Computed values

Calculations on a random hcp Ru0.833Rh0.167 alloy with r²SCAN yield a mean Bader partial charge of Rh of -0.19 e and a mean Bader partial charge of Ru of 0.04 e.